Calculated properties

With DD-PBE0 on HSE06 geometries, we obtain for a Sc_Si center in diamond cubic elemental silicon (space group Fd-3m, cubic) (charge 0, spin 1/2, about Cs symmetry, nucleus: Si with 4 Si at 2.35 to 2.36 Å, 5.56 Å from the atom with the most spin, mean of 3 alike) (remark: sensitive to the k-mesh) a local spin population from Voronoi analysis of 0.021 electrons.